Calculated properties

| Crystal | Symmetry | Case | Theory | Remark | a_iso(²⁷Al) [MHz] | ²⁷Al dipolar hyperfine coupling b (A_∥ = a_iso + 2b) [MHz] |
|---|---|---|---|---|---|---|
| wurtzite AlN | - | S_N, charge 0, spin 1/2, about Cs symmetry, nucleus: Al with 4 N at 1.88 to 1.91 Å, 3.26 Å from the atom with the most spin | PBEsol on HSE06 geometries | the isotropic part lacks core polarization | 58.3 | 1.01 |
| alpha-Al2O3 | R-3c | vanadium (V, which isn't a vacancy) on Al's site, charge -1, spin 3/2, about C3 symmetry, nucleus: Al with 6 O at 1.84 to 2.01 Å, 2.78 Å from the atom with the most spin, mean of 3 alike | DD-PBE0 on HSE06 geometries | the isotropic part lacks core polarization | 1.01 | 0.83 |